Task: estimate the DFT-HSE06 result for the F_{Te} defect in Cd3HgTe4 (P-4m2) (Wyckoff position 2g (0, 0.5, 0.13)) (remark: further charges may be stable).
Answer: ε(+/-) − E_v 1.07 eV and E_c − ε(+/-) 0.04 eV

Q: What does r2SCAN+rVV10 with HSE06 band edges give for interstitial H in Cs2Rb3Br5 (C2/m)?
A: The ε(+/-) − E_v is 3.20 eV and the E_c − ε(+/-) is 2.00 eV.

Task: estimate the DFT-HSE06 result for the Mg_{Al} defect in Al2Ga2As2O9 (Pbam) (remark: further charges may be stable).
Answer: ε(0/-) − E_v 0.63 eV and E_c − ε(0/-) 4.37 eV

Q: What does DFT-HSE06 give for Hg vacancy in MgHg3Te4 (P-43m) (remark: further charges may be stable)?
A: The ε(2+/0) − E_v is 0.12 eV, the E_c − ε(2+/0) is 0.65 eV, the ε(0/2-) − E_v is 0.40 eV and the E_c − ε(0/2-) is 0.37 eV.